Computed values

| Compound | Case | Functional | Remark | O 1s binding energy relative to the average for oxygen in the defect-free film [eV] |
|---|---|---|---|---|
| amorphous InGaZnO4 of low density (5.53 g/cm³) | O atom (neighbours Zn at 1.83 Å (which has 3 O), Ga at 1.84 Å (4 O), In at 2.15 Å (6 O); 3.07 Å from the defect) at an O vacancy (charge +2; the missing O was bonded to 1 Ga and 3 Zn; nearest metals Ga at 2.3 Å, Zn at 2.6 Å, Zn at 3.1 Å, Zn at 3.5 Å and Ga at 3.6 Å) | r²SCAN ΔSCF | not checked against measurements; a learned potential made the glass; without the cell's charged background, about 0.2 eV higher per unit of positive charge | -0.17 |